{"compound": "amorphous In-Zn oxide (In:Zn = 5:1)", "system": "In atom (with a share of the trapped electrons; neighbours O at 2.09, 2.14, 2.16 and 2.33 Å; nearest metal In at 2.95 Å; 2.38 Å from the defect) at an O vacancy holding one H (charge -1; as H on metal; the missing O was bonded to 3 In; nearest metals In at 1.8 Å, In at 2.1 Å, In at 2.4 Å, In at 3.4 Å and In at 3.6 Å)", "method": "r²SCAN", "remark": "not checked against measurements; a learned potential made the glass; it may ionize in a larger cell; metals trap two of the electrons, and in HSE06 such forms are almost never as stable as charge +1; without the cell's charged background, about 0.2 eV higher per unit of positive charge; with the core hole its sign may differ", "initial-state In 1s core-level shift (CLS) from the mean In binding energy in the defect-free film [eV]": 0.51, "initial-state ΔBE(In 1s) vs. the same atom without the defect [eV]": 0.65}